DFT results

Ce-doped wurtzite ZnO with Ce on 4.17% of cation sites and charge-compensating vacancies on 4.17% of cation sites, fully relaxed Zn₄₄Ce₂O₄₈ supercell, one special quasi-random structure by GGA-PBEsol (remark: not checked against measurements) => longitudinal acoustic velocity along c (open circuit) 6.12 km s⁻¹
wurtzite GaN with Mg on 16.7% of the cation sites and Sn on 16.7% of the cation sites, stress-free, one quasi-random Ga32Mg8Sn8N48 cell by HSE06 (remark: not checked against measurements) => longitudinal acoustic velocity along c (open circuit) 7.54 km s⁻¹